When a single Mn atom adsorbed on monolayer 1T-HfSe2 is calculated with GGA-PBEsol (remark: the same calculation in r2SCAN+rVV10 missed its lab check on metal adatoms; a closer site of lower spin may have been missed), the adsorption energy relative to the free atom (negative = bound) is -3.142 eV.